{"compound": "MoO2Cl2 adsorbed on Mo(321) with a precoverage of 7.2 CH3 nm⁻²", "system": "in-plane cell area 1.11 nm²", "method": "rev-vdW-DF2", "remark": "the layer rearranges into a higher form than its reference, and a lower one may exist; the search may have missed a lower arrangement of the layer", "shortest bond from adsorbate Mo to surface Mo [Å]": 2.58, "smallest bond length between Cl of the adsorbate and Mo of the surface [Å]": 2.55, "smallest bond length between O of the adsorbate and Mo of the surface [Å]": 1.99, "Mo-Cl bond length of the adsorbed species [Å]": 2.42, "longest Mo-O bond length in the adsorbate [Å]": 2.06}